Simulation summary

single calcium atom on free-standing monolayer 1H-MoS₂ with O in place of both S atoms of one column, at its adsorption site
functional: r2SCAN+rVV10
remark: the spin state depends on the k-mesh
Hirshfeld moment of Ca: 0.00 μB
net spin moment: 2 μB

single Ca atom on freestanding 1T-TiS₂ monolayer with two S vacancies at nearest sites on opposite faces, at its adsorption site
functional: r2SCAN+rVV10
remark: the spin state depends on the k-mesh
Hirshfeld moment of Ca: 0.01 μB
net spin moment: 4 μB